HSE12 run on Al2PSb(110) slab (I-42d), thickness t = 4.1 Å finished: conduction band minimum below the vacuum level = 3.41 eV
GGA-PBEsol run on CmCl3(0001) slab (P6_3/m), thickness t = 8.2 Å finished: conduction band minimum below the vacuum level = 4.44 eV
r2SCAN+D3(BJ) run on BeCd4SSe4(11-20) slab (R3m), thickness t = 8.2 Å finished: conduction band minimum below the vacuum level = 4.03 eV
GGA-PBEsol run on Sc2InN3(001) slab (Cmcm), thickness t = 9.1 Å finished: conduction band minimum below the vacuum level = 2.66 eV